Computed values

Pd6CdGa in P-6m2
functional: PET-MAD-S 1.6 (machine-learned potential)
remark: doubtful: the cell and its end members may not have kept one structure
energy of mixing from Pd3Cd and Pd3Ga in the P63/mmc structure: 13.80 meV/atom